Q: What does DFT-r2SCAN give for interstitial Fe (Feᵢ) diffusion in TaB₂ [#191]?
A: The magnetic moment of Fe (in the lowest state) is 0 μB, the relaxation volume (in the lowest state) is 17.5 Å³ and the shortest Fe-B distance (in the lowest state) is 1.90 Å.

Task: estimate the PBEsol on r2SCAN geometries result for substitutional Fe on the C site (Fe_C) in TiC [#225].
Answer: magnetic moment of Fe 0 μB

Q: What does optB86b-vdW on r2SCAN geometries give for interstitial Fe (Feᵢ) diffusion in Ti₅Si₃ [#193]?
A: The magnetic moment of Fe (at the transition state) is 0 μB.

Q: What does RPBE on r2SCAN geometries give for Fe diffusing by the vacancy mechanism in MoC [#187] (substitutional on the Mo site, paired with V_Mo)?
A: The magnetic moment of Fe (at the transition state) is 1.06 μB.

Task: estimate the LDA on rescaled PBEsol geometries result for the Fe impurity on the (111) surface of Pt [#225] (Fe substituting for a surface-layer Pt atom at the foot of the close-packed B-type step (triangular microfacet) on unreconstructed vicinal (332), terrace width 12.8 Å, one Fe per 8.3 Å of step).
Answer: magnetic moment of Fe 3.1 μB

Q: What does RPBE on r2SCAN geometries give for Fe diffusing by the vacancy mechanism in W₂C [#162] (substitutional on the W site, paired with V_W)?
A: The magnetic moment of Fe (in the lowest state) is 1.86 μB.